Computed values

Crystal	Space group	System	Functional	Remark	Energy of substitution [eV]
La2IrGe3	P6/mmm	Ba replacing La (BaLa) (next to 12 Ge), 1 in 8	DFT-HSE06	-	1.36
rock-salt InN	-	Fe replacing In (FeIn), 1 in 16	DFT-HSE06	doubtful: it includes the strain energy of another functional's geometry	0.18
RhAuSn2	P-3m1	Ru substituting for Rh, 1 in 9	MS-PBEl	doubtful: it includes the strain energy of another functional's geometry	1.04
V6IrNi	Pm-3	Cu replacing Ir (Cu_Ir), 1 in 4	DFT-PBEsol	-	2.28